First-principles data

Within HSE, the S_Si–H complex near the Si(001)/SiO$_2$ interface (4.0 Å deep in Si, measured from interface 1) (remark: one site in one model) is found to have a M$_{tot}$ (spin) for charge state 0 of 1 Bohr magnetons and a max. Hirshfeld spin per atom (Si, q = 0) of 0.31 Bohr magnetons.
Within HSE, vanadium at the Al position in 2H-AlN (total magnetic moment 0 μB for q = +2 and 1 μB for q = +1) (remark: such values missed their lab check) is found to have an E$_{rel}$ (q = +2, from the q = +1 geometry) of 0.78 eV, a dimensionless Huang–Rhys coupling constant S for the defect relaxing in charge state +2 from its charge +1 geometry of 8.7, an energy of the effective phonon mode at charge +2, 1D configuration coordinate for the +2/+1 transition of 83 meV, an E$_{rel}$ (q = +1, from the q = +2 geometry) of 0.80 eV, a dimensionless Huang–Rhys coupling constant S for the defect relaxing in charge state +1 from its charge +2 geometry of 9.2 and an energy of the effective phonon mode at charge +1, 1D configuration coordinate for the +2/+1 transition of 81 meV.
Within PBEsol ΔSCF on r2SCAN+rVV10 geometries, a surface Mo atom (bonded to 2 O and 10 Mo, and to Cl of the adsorbate; 1.1 Å below the adsorbate-free surface's top heavy atom; one of 2 alike) beside reacted WCl5 (split into Cl4W (on Mo and O) and Cl (on Mo)) on p(2×1)-O/Mo(110) (0.5 ML, threefold hollow) (coverage 0.89 × 10¹⁴ cm⁻²) (remark: its lab check passed, but had no case like this; other products may be lower) is found to have a Mo 3d5/2 BE (vs. E$_F$, one-point calibration to experiment) of 228.24 eV and a Mo 3d5/2 chemical shift referenced to the substrate's own Mo 3d5/2 line of 0.34 eV.
An interstitial Mo atom in Al7 B1 N8 (Cm) (alloy with an ordered atomic arrangement) was studied in HSE, where its shortest Mo–N bond length, q = +5 equals 1.74 angstrom, its shortest Mo–N bond length, q = +4 equals 1.71 angstrom, its shortest Mo–N bond length, q = +3 equals 1.78 angstrom, its shortest Mo–N bond length, q = +2 equals 1.95 angstrom, its shortest Mo–B bond length, q = +1 equals 1.86 angstrom and its shortest Mo–B bond length, q = 0 equals 1.78 angstrom.
Within r²SCAN, an O atom (bonded to 1 Ga and 3 Zn; 3.98 Å from the defect) at an O vacancy holding two H (charge 0; as two H on metals; the missing O was bonded to 2 Ga and 1 Zn; nearest metals Ga at 1.7 Å, Ga at 2.9 Å, Ga at 3.1 Å, Zn at 3.6 Å and Ga at 3.7 Å) in amorphous Ga-Zn oxide (Ga:Zn = 1:1) (remark: such values missed their lab check; a learned potential made the glass; includes a lasting rearrangement of the glass) is found to have a ¹⁷O quadrupole coupling constant (C_Q) of 2.97 MHz and an asymmetry parameter η of the electric field gradient tensor of 0.72.
Ga on Al's site next to a vacancy of O in alpha-Al2O3 (R-3c) (charge +1, spin 1/2, about C1 symmetry, nucleus: O with 3 Al at 1.85 to 1.98 Å and 1 Ga at 2.03 Å, 2.03 Å from the atom with the most spin) was studied in HSE (remark: this charge is never the stable one), where its smallest-magnitude principal value of the ¹⁷O hyperfine tensor equals -15.6 MHz, its intermediate-magnitude principal value of the ¹⁷O hyperfine tensor equals -15.7 MHz, its ¹⁷O principal hyperfine coupling constant (largest in magnitude) equals -38.3 MHz and its core-polarization contribution to the ¹⁷O isotropic hyperfine coupling constant equals 5.84 MHz.
Within RPBE, diffusion of oxygen atoms through the body-centred cubic tungsten lattice (remark: the same calculation in r2SCAN missed its lab check) is found to have a relative energy of substitutional O, referenced to the most stable O state there of 0.18 eV and an energy of the O interstitial relative to the lowest-energy O configuration there of 0.00 eV.
The band of the Si-O stretch of O bonded to Hf and Si (mixed with the bend of OH bonded to Si; motion of the slab's own bonds; the lower in wavenumber of 2 such; 2 modes per cell) at the reacting site after the step O-H* + O-Hf(NEtMe)3* → (O)2Hf(NEtMe)2* + HNEtMe (earlier: Hf(NEtMe)4 binds at O-H and loses NEtMe as HNEtMe) on amorphous SiO$_2$ slab bearing 4.1 OH per square nanometer of surface (cell area 1.5 nm²) was studied in GGA-PBEsol (remark: such values missed their lab check in r2SCAN+rVV10; one small patch, and a learned potential made the glass; the product may have lower forms), where its intensity-weighted centroid of the harmonic frequencies equals 937 cm^-1.
Within r2SCAN+rVV10, one HF molecule in a-SiOₓ (x = 1.5, Si$_{44}$O$_{66}$ model) (most stable site in a single supercell, center 2.74 Å from the nearest unperturbed host atom, shortest guest–host distance d(H–O) = 1.75 Å) (remark: not checked against measurements; the glass is a bond-switching model) is found to have an insertion energy (from the gas phase, negative when bound) of -0.60 eV and a zero-point energy (ZPE) contribution to the energy of solution of 0.07 eV.
Within harmonic transition-state theory on rev-vdW-DF2, the decomposition of chemisorbed or physisorbed HCHO to surface-bound CH$_2$ and O on Si/Ti-terminated Ti$_5$Si$_3$(0001) (remark: this method missed its lab check on barriers; the program warned about an electronic state) is found to have a log10(k$_f$/s⁻¹) at 200 °C of 7.8, a log10(k$_f$/s⁻¹) at 300 °C of 8.8, a log10(k$_f$/s⁻¹) at 400 °C of 9.4 and a reactive sticking coefficient at 300 °C (log10) of 0.0.
an N vacancy with 2 H atoms added near the interface between Al$_2$O$_3$ and GaN(0001) (depth 4.1 Å in the GaN, Ga-polar (0001) face against Al$_2$O$_3$, interface 1) was studied in HSE (remark: one site in one model; this method missed its lab check), where its isotropic part of the 69Ga hyperfine tensor at the atom with the largest spin, charge state +2 equals 1896.5 MHz.
An O atom (bonded to 1 In and 3 Zn; 2.98 Å from the defect) at interstitial H (charge -1; as H on metal; nearest metals Zn at 1.6 Å, In at 2.0 Å, Zn at 2.7 Å, Zn at 2.8 Å and Zn at 3.1 Å) in a-In–Ga–Zn–O with cation ratio In:Ga:Zn = 4:2:3 was studied in r²SCAN (remark: such values missed their lab check; a learned potential made the glass; usually not the lowest form at this charge; includes a lasting rearrangement of the glass), where its ¹⁷O quadrupole coupling constant (C_Q) equals -2.23 MHz and its asymmetry parameter η of the electric field gradient tensor equals 0.82.
The band of the wag of AsH2 bonded to Si (one mode per cell) at the reacting site after the step AsH3(g) → AsH2* + H* (at the two atoms of one dimer (bare Si and bare Sn)) on clean Si(001)-(2×1) surface (cell area 2.4 nm²) was studied in rev-vdW-DF2 (remark: the product may have lower forms), where its harmonic frequency equals 580 cm^-1.
Within r2SCAN-D4/SMD//B3LYP-D4, the aqueous cleavage of the Cd-Se bond of Cd(OH)(H2O)2-SeH (a cluster model of CdSe) by acid hydrolysis with H3O⁺ (3 further explicit waters, etchant at 1 mol/L, hydrolysis) (remark: this method missed its lab check; a structure keeps a stray imaginary mode; the metal has fewer neighbors than in many solids, so may react far more easily than its film; the metal may hold too few waters; ωB97M-V's barriers on metals are below measured ones) is found to have an activation free energy at 25 °C (largest rise from the reactants or any earlier minimum) of 48.7 kJ mol⁻¹ and a decadic logarithm of the Eyring–Polanyi rate per bond in s⁻¹ at 25 °C with etchant at 1 mol dm⁻³ of 4.3.
Within r²SCAN, an O atom (neighbours Zn at 1.90 Å (which has 4 O), Zn at 1.95 Å (4 O), In at 2.06 Å (5 O); 2.81 Å from the defect) at an O vacancy holding two H (charge 0; as two H on metals; the missing O was bonded to 4 Zn; nearest metals Zn at 1.9 Å, Zn at 1.9 Å, Zn at 2.3 Å, Zn at 2.4 Å and Zn at 3.1 Å) in a-In-Zn-O (cation ratio In:Zn = 1:5) (remark: not checked against measurements; a learned potential made the glass; with the core hole its sign may differ) is found to have an O 1s XPS binding energy shift (initial-state approximation) referenced to the mean of all O sites in the defect-free film of -0.68 eV and an initial-state ΔBE(O 1s) vs. the same atom without the defect of -0.64 eV.
Within r²SCAN, an In atom (bonded to 5 O; 3.42 Å from the defect) at interstitial H (charge -1; as H on metal; nearest metals Zn at 1.7 Å, Zn at 1.7 Å, Zn at 3.1 Å, Zn at 3.1 Å and Zn at 3.3 Å) in a-In–Ga–Zn–O with cation ratio In:Ga:Zn = 1:3:6 (remark: such values missed their lab check, which had only other elements; a learned potential made the glass; usually not the lowest form at this charge; the sign means little, as η is near 1) is found to have a ¹¹⁵In NQCC (C_Q) of -183 MHz and an asymmetry parameter η of the electric field gradient tensor of 0.91.